1. gas-phase reaction TiCl3(OSiH3) → TiCl3 + OSiH3: PBE0-D3(BJ) reactant Ti-O distance to the leaving group 1.742 Å, overall Wiberg-Mayer bond order between the leaving ligand and the rest of the complex 1.13, relaxed force constant of the bond that breaks 472 N/m, QTAIM charge of the leaving ligand in the reactant -0.50 e, electronic dissociation energy to unrelaxed fragments 480 kJ/mol
2. gas-phase reaction TiCl2(OiPr)2 → TiCl2(OiPr) + OiPr: PBE0-D3(BJ) reactant Ti-O distance to the leaving group 1.748 Å, overall Wiberg-Mayer bond order between the leaving ligand and the rest of the complex 1.13, relaxed force constant of the bond that breaks 401 N/m, QTAIM charge of the leaving ligand in the reactant -0.48 e, electronic dissociation energy to unrelaxed fragments 434 kJ/mol
3. gas-phase reaction TiCp(OiPr)3 → TiCp(OiPr)2 + OiPr: PBE0-D3(BJ) reactant Ti-O distance to the leaving group 1.829 Å, overall Wiberg-Mayer bond order between the leaving ligand and the rest of the complex 0.91, relaxed force constant of the bond that breaks 299 N/m, QTAIM charge of the leaving ligand in the reactant -0.59 e, electronic dissociation energy to unrelaxed fragments 406 kJ/mol